Crystal  Symmetry  System  Method  Result
Zr4ZnC2Sb  P-6m2  121Sb Mössbauer parameters  DFT-r2SCAN  isomer shift against InSb (Sb) -0.01 mm/s; quadrupole coupling (Sb) 11.62 mm/s; field gradient Vzz (Sb) -26.5 ×10²¹ V/m²; field gradient's asymmetry (Sb) 0.00
Ba2NdSbO6  Fm-3m  121Sb Mössbauer parameters  DFT-r2SCAN  isomer shift against InSb (Sb) 8.32 mm/s; quadrupole coupling (Sb) 0.00 mm/s